DFT results

At the r²SCAN level, In3RhGa2 (space group Immm) shows a density of 8.098 g/cm3, a ⟨dNN⟩ of 2.742 Å, a lattice parameter a of 3.024 Å, a b of 4.772 Å, a c-axis length of 16.67 Å and an avg. 1NN shell distance (In site) of 3.284 Å.
At the r²SCAN level, LaY2In3 (space group P4/mmm) shows a heat of formation of -0.63 eV atom⁻¹.